Q: What does DFT (LDA) give for LiCd2GaSe4 (I-4, #82) (remark: without LO-TO splitting)?
A: The highest Γ-point phonon frequency is 399 cm^-1.